Simulation summary

DFT (LDA) gives a neutral Si vacancy (site 4 of 12) in GeSi12C3 in P1 (32-atom cell) a density of electronic states g(E) within roughly 0.4 eV on either side of the Fermi level of 0.181 states/eV per atom.
DFT (LDA) predicts that the rhombohedral B4PAsSb2(11-20) surface in R3m (slab thickness = 8.7 Å) has a VBM depth below vacuum of 5.11 eV.
DFT-PBEsol predicts that the monoclinic Hf2Co4Ga3(010) surface in C2/m (slab thickness = 4.3 Å) has a density of electronic states g(E) within roughly 0.2 eV on either side of the Fermi level of 0.719 states/eV per atom and a largest single-site spin moment (m_max) of 0.000 μ_B.
DFT-HSE06 gives the (110) surface of Ba3Ga2Si4 in C2/m (7.9 Å film) a workfunction of 3.24 eV.
r²SCAN+rVV10 predicts that the (010) surface of Y3Cu4Zn2 in C2/m (8.5 Å film) (remark: doubtful: it includes the strain energy of another functional's geometry) has a surface energy per unit area of 1.52 J/m^2.
DFT-PBEsol gives the hexagonal Na2AgAuTe2(11-20) surface in P-6m2 (slab thickness = 4.7 Å) a conduction band minimum below the vacuum level of 3.01 eV.
optPBE-vdW predicts that the hexagonal Ti4RuAlN2(11-20) surface in P-6m2 (slab thickness = 7.3 Å) has a theoretical electronic band gap of 0.00 eV.
DD-PBE0 gives monoclinic Ag2SiS3 in P2_1/c a theoretical largest eigenvalue gap in the neighborhood of the Fermi level of 2.715 eV and a theoretical electronic gap between occupied and empty levels of 2.715 eV.
DFT-r2SCAN gives a neutral Au monovacancy (V_Au) (site 2 of 2) in orthorhombic MnAu2 in Pnma (periodic cell with 24 atoms) a density of electronic states g(E) within roughly 0.4 eV on either side of the Fermi level of 0.388 states/eV per atom, a spin polarization near the Fermi level of 0.07 %, a total spin moment per cell of 0.167 μ_B and a largest single-site spin moment (m_max) of 4.420 μ_B.
AM05 predicts that neutral antisite S on the Te sublattice (S_Te) in a sheet of Bi2STeI2 (36-atom simulation cell, with respect to the elemental phases) (remark: doubtful: it includes the strain energy of another functional's geometry) has an E_form of -0.22 eV.
DFT-r2SCAN predicts that the rhombohedral Co4Pd(11-20) surface in R-3m (slab thickness = 8.9 Å) has a workfunction of 4.47 eV.
DFT-PBEsol gives tetragonal Y5Al3C4 in P4/mbm a density of electronic states g(E) within roughly 0.4 eV on either side of the Fermi level of 0.351 states/eV per atom.
DFT-r2SCAN gives monoclinic Ti2IrGe2 in C2/m a theoretical electronic band gap of 0.00 eV.
DFT-HSE06 predicts that substitutional B on the N site (B_N) (site 3 of 3) in orthorhombic Sc4HfN5 in Immm (20% B substitution) has a density of electronic states g(E) within roughly 0.4 eV on either side of the Fermi level of 0.200 states/eV per atom.
MACE-MPA-0 (machine-learned potential) predicts that neutral antisite Cu on the S sublattice (Cu_S) (6-fold site) in trigonal Nb2CuCS2 in P3m1 (24-atom simulation cell, with respect to the elemental phases) has an E_form of 2.61 eV.
r²SCAN+D3(BJ) gives a neutral Pt monovacancy (V_Pt) (site 5 of 5) in trigonal Pt5S5Se4Te in P3m1 (periodic cell with 45 atoms) a density of electronic states g(E) within roughly 0.4 eV on either side of the Fermi level of 0.288 states/eV per atom.